- BiORh in P4/nmm: GGA-PBE energy of formation -0.2 eV per atom
- Bi2BrLiSr in P4/nmm: r²SCAN+rVV10 density 5.35 g/cm³, energy above competing phases 458 meV/atom, cohesive energy 2.70 eV/atom, states at Fermi level 0.47 per eV per atom
- Na5O5Ta in C2/c: r2SCAN meta-GGA electronic permittivity by r2SCAN 2.76
- AsBiSr in P2_1/m: r2SCAN meta-GGA energy of formation -0.8 eV per atom
- LuS2Sc in I4_1/amd: GGA-PBEsol logarithmic mean energy of the phonons that couple 14.0 meV, London penetration depth without defects 40 nm, coherence length without defects 90 nm, spread of the superconducting gap over the Fermi surface 51 %, product of λ and the phonons' mean square energy 273 meV²
- Sr2WO5 in C2/c, no spin: r2SCAN meta-GGA density 6.72 g/cm³, cohesive energy 6.19 eV/atom
- ScRhPdPb in I-4m2: isotropic Eliashberg theory in PBEsol superconducting temperature by isotropic Eliashberg theory 0.0 K
- B6RhRu3 in P3m1: DFT-LDA depth of absorption at 30.4 nm by TDDFT 21.1 nm, depth of absorption at 58.4 nm by TDDFT 5.1 nm, reflectance at 30.4 nm by TDDFT 1.43 %, reflectance at 58.4 nm by TDDFT 35.5 %